First-principles data

1. monoclinic (P21/c) Hf0.5Zr0.5O2 with Ce on 6.25% of the cation sites, clamped to the polar phase's (001) plane at +2% biaxial strain, in its own lowest orientation, one quasi-random Hf15Zr15Ce2O64 cell: r2SCAN+rVV10 mean Bader charge on Ce atoms 2.41 e, mean Bader charge on Hf atoms 2.72 e, mean Bader charge on Zr atoms 2.68 e, mean Bader charge on O atoms -1.34 e
2. polar orthorhombic (Pca21) HfO2 with Ce on 6.25% of the cation sites, (001) film at 0% biaxial strain, one quasi-random Hf30Ce2O64 cell: r2SCAN+rVV10 mean Bader charge on Ce atoms 2.41 e, mean Bader charge on Hf atoms 2.73 e, mean Bader charge on O atoms -1.36 e
3. Ce-doped t-HfO2 (P42/nmc, 12.5% cation substitution, dopants clustered on adjacent sites), σ = 0, Hf28Ce4O64 supercell: r2SCAN+rVV10 (remark: the tetragonal cell is distorted, and is tetragonal only on average) mean Bader charge on Ce atoms 2.41 e, mean Bader charge on Hf atoms 2.74 e, mean Bader charge on O atoms -1.35 e
4. ZrO2, tetragonal, S.G. P42/nmc, 6.25% of cation sites occupied by Ce, in-plane lattice fixed to the polar phase's (001) plane at 0% biaxial strain, most stable orientation of this phase, one Zr30Ce2O64 special quasirandom structure: r2SCAN+rVV10 mean Bader charge on Ce atoms 2.42 e, mean Bader charge on Zr atoms 2.69 e, mean Bader charge on O atoms -1.34 e